DFT results

fcc cobalt metal, (111) face, t_film = 6.0 Å / r2SCAN meta-GGA / surface energy 2.42 J m-2 [experimental value: Co (Fm-3m): mean surface energy 2.282 J/m² (high temperature, near melting point)]
Rb2KTa3O9 (P3m1) / AM05 (remark: doubtful) / harmonic average of the effective mass of holes over crystal directions 1.392 m₀
CsHIF₇ (#2), (100) face, t_film = 10.2 Å / r2SCAN+SOC / ionization energy 7.75 eV
Nb₂Tl₅S₄Cl₉ (#71), Si on the Tl site (Si_Tl) (6-fold site), 1 in every 10 substituted / r2SCAN meta-GGA / total spin moment m_s of the cell 1 Bohr magnetons / maximum local spin moment 0.402 Bohr magnetons